## (10-10) Ga2RuY6 surface [#189], 20.0 Å film
SevenNet-l3i5 (machine-learned potential) results
surface energy γ: 0.78 J/m^2

## (10-11) Pd3S2 surface [#155], 4.4 Å film
TM results
remark: doubtful: it includes the strain energy of another functional's geometry
surface energy γ: 0.78 J/m^2

## (110) CoMn2V3 surface [#123], 4.0 Å film
SevenNet-0 (machine-learned potential) results
surface energy γ: 2.46 J/m^2

## CaHg2 [P6/mmm], (11-20) surface, 7.3 Å film
HSEsol results
remark: doubtful: it includes the strain energy of another functional's geometry
surface energy γ: 0.87 J/m^2

## (110) RuW2Ta3 surface [#123], 9.0 Å film
DFT-PBEsol results
surface energy γ: 3.10 J/m^2

## (010) InSc2N3 surface [#59], 9.1 Å film
WC results
remark: doubtful: it includes the strain energy of another functional's geometry
surface energy γ: 1.20 J/m^2

## Si3CSn2 [Cm], (010) surface, 3.8 Å film
DFT-HSE06 results
remark: doubtful: it includes the strain energy of another functional's geometry
surface energy γ: 0.82 J/m^2

## (010) Ag4Au3 surface [#71], 4.1 Å film
HSE12s results
remark: doubtful: it includes the strain energy of another functional's geometry
surface energy γ: 0.91 J/m^2

## (100) Zn5Ti2Si surface [#55], 8.2 Å film
MACE-MPA-0 (machine-learned potential) results
surface energy γ: 1.70 J/m^2

## (11-20) ordered Sn0.5Ge1.5C surface [#156], 5.4 Å film
PET-MAD-S 1.6 (machine-learned potential) results
surface energy γ: 0.97 J/m^2

## (100) AuAgFr2Cl6 surface [#139], 10.9 Å film
DFT-HSE06 results
surface energy γ: 0.09 J/m^2

## (001) AgCsBr2 surface [#129], 10.1 Å film
DFT-r2SCAN results
surface energy γ: 0.08 J/m^2

## (001) pyrite-type SnN2 surface, 5.1 Å film
DFT-r2SCAN results
surface energy γ: 1.61 J/m^2

## (110) MgBa5 surface [#123], 9.2 Å film
PET-MAD-S 1.6 (machine-learned potential) results
surface energy γ: 0.32 J/m^2

## NiFe2Se4 [C2/m], (001) surface, 10.4 Å film
DFT-r2SCAN results
remark: doubtful: it includes the strain energy of another functional's geometry
surface energy γ: 0.84 J/m^2

## (010) ordered Bi2S2.5Se0.5 surface [#12], 6.1 Å film
MS1 results
remark: doubtful: it includes the strain energy of another functional's geometry
surface energy γ: 0.29 J/m^2

## VNbO4 [C2/c], (110) surface, 8.8 Å film
SevenNet-0 (machine-learned potential) results
surface energy γ: 1.00 J/m^2

## (110) Ag4CoSc5 surface [#123], 9.2 Å film
DFT-r2SCAN results
surface energy γ: 1.30 J/m^2

## (100) AuNa3O2 surface [#136], 9.7 Å film
DFT-r2SCAN results
surface energy γ: 0.60 J/m^2

## MnCo3Al2 [P4/mmm], (101) surface, 10.7 Å film
DFT-PBEsol results
surface energy γ: 2.97 J/m^2

## (100) Ni8Ru surface [#139], 11.2 Å film
DFT-r2SCAN results
surface energy γ: 2.46 J/m^2

## (11-20) ScKSe2 surface [#166], 7.9 Å film
HISS results
remark: doubtful: it includes the strain energy of another functional's geometry
surface energy γ: 0.52 J/m^2

## (110) AuPd5Mg4 surface [#123], 9.1 Å film
DFT-HSE06 results
remark: doubtful: it includes the strain energy of another functional's geometry
surface energy γ: 1.10 J/m^2

## (100) Sn2Au3Pd2 surface [#12], 9.2 Å film
DFT (LDA) results
remark: doubtful: it includes the strain energy of another functional's geometry
surface energy γ: 1.39 J/m^2